DFT results

KMgNiAtO6 (space group P312); r2SCAN+U; effective mass of conduction electrons within the a–b plane 0.89 m_e; electron mass parallel to the c-axis 1.7 m_e
SmErIn2Se4 (space group P2/m, no. 10); r2SCAN+rVV10; effective electron mass in the a direction 0.37 m_e; effective mass of electrons along the crystallographic b axis 0.67 m_e; m_e* (⊥ ab) 5.7 m_e
Tl2SnCl4F2 (space group C2/m, no. 12); r2SCAN+rVV10; effective mass of electrons along the crystallographic b axis 0.65 m_e; m_e* (⊥ ab) 0.72 m_e; effective electron mass in the a direction 1.5 m_e
Na3LiTi2Se6 (space group C2/m, no. 12); r2SCAN; effective electron mass in the a direction 1.4 m_e; effective mass of electrons along the crystallographic b axis 2.2 m_e; m_e* (⊥ ab) 5.5 m_e
CsLa2CuS4 (space group Cmcm, no. 63); r2SCAN+rVV10; effective electron mass in the a direction 0.42 m_e; effective mass of electrons along the crystallographic b axis 1.0 m_e; electron mass parallel to the c-axis 2.0 m_e
C8H2Ni2O6 (space group R-3, no. 148); r2SCAN+rVV10; electron mass parallel to the c-axis 36 m_e
Cs3TlCo2Br8 (space group P-3m1, no. 164); r2SCAN+U+rVV10; effective mass of conduction electrons within the a–b plane 20 m_e
RbRhTeO6 (space group P312, no. 149); r2SCAN; effective mass of conduction electrons within the a–b plane 20 m_e; electron mass parallel to the c-axis 23 m_e
wurtzite-derived zinc titanium nitride; r2SCAN; effective mass of electrons along the crystallographic b axis 1.0 m_e; electron mass parallel to the c-axis 1.1 m_e; effective electron mass in the a direction 1.3 m_e
WTeCl9 (space group P-1, no. 2); r2SCAN+U+rVV10; effective electron mass at 9° to the [1−11] direction 3.5 m_e; effective electron mass at 28° to the [11−1] direction 7.0 m_e; effective electron mass at 13° to the [011] direction 44 m_e
Ti2V(PO4)3 (space group R-3c, no. 167); r2SCAN+U; electron mass parallel to the c-axis 3.2 m_e
thallium borohydride (space group Imm2, no. 44); r2SCAN; electron mass parallel to the c-axis 0.65 m_e; effective electron mass in the a direction 1.0 m_e; effective mass of electrons along the crystallographic b axis 1.0 m_e
BaPdO3 (space group P63/mmc); r2SCAN; effective mass of conduction electrons within the a–b plane 1.8 m_e; electron mass parallel to the c-axis 0.79 m_e
α-PbO2-type germania; r2SCAN; electron mass parallel to the c-axis 0.24 m_e; effective mass of electrons along the crystallographic b axis 0.25 m_e; effective electron mass in the a direction 0.26 m_e
BaV12S16 (space group Cm, no. 8); r2SCAN; electron mass parallel to the c-axis 4.8 m_e; effective mass of electrons along the crystallographic b axis 9.4 m_e; effective electron mass along a* 38 m_e
RbAg2F4 (space group C2/c, no. 15); r2SCAN; electron mass 10° off the ab-plane normal 10 m_e; effective mass of electrons along the crystallographic b axis 11 m_e; electron effective mass at 10° from the a axis 20 m_e
CsHgAsS3 (space group P21/c, no. 14); r2SCAN+rVV10; electron effective mass at 8° from the c axis 0.31 m_e; effective mass of electrons along the crystallographic b axis 0.45 m_e; conduction-band effective mass 8° off the bc-plane normal 1.2 m_e
HgZn2S3 (space group Fdd2, no. 43); r2SCAN; effective electron mass in the a direction 0.16 m_e; effective mass of electrons along the crystallographic b axis 0.17 m_e; electron mass parallel to the c-axis 0.17 m_e
AgCuZrS3 (space group Cmcm, no. 63); r2SCAN; effective electron mass in the a direction 0.32 m_e; effective mass of electrons along the crystallographic b axis 1.8 m_e; electron mass parallel to the c-axis 7.2 m_e
C26H20N6O12 (space group P-1, no. 2); r2SCAN+rVV10; electron effective mass m* along a direction tilted 6° from the reciprocal axis b* 6.0 m_e; electron effective mass at 4° from the a axis 50 m_e
KSnP (space group P63mc, no. 186); r2SCAN+rVV10; effective mass of conduction electrons within the a–b plane 0.30 m_e; electron mass parallel to the c-axis 0.69 m_e
Ni2Pd3O8 (space group C2/m); r2SCAN+U; effective electron mass at 25° to the [101] direction 0.71 m_e; effective electron mass at 8° to the [10−1] direction 2.7 m_e; effective mass of electrons along the crystallographic b axis 2.8 m_e
CuMn5O12 (space group C2/m, no. 12); r2SCAN+U+rVV10; effective mass of electrons along the crystallographic b axis 2.4 m_e; effective electron mass in the a direction 7.4 m_e
NaAuSiH6 (space group P1, no. 1); r2SCAN+rVV10; effective electron mass at 24° to the [10−1] direction 0.24 m_e; effective electron mass at 4° to the [1−11] direction 1.3 m_e; electron effective mass m* along a direction tilted 20° from the reciprocal axis b* 1.4 m_e